First-principles data

[optB88-vdW] SrAu2Ag2 in I4/mmm, (100) surface, 4.1 Å film (remark: doubtful: it includes the strain energy of another functional's geometry): surface energy σ = 0.97 J m-2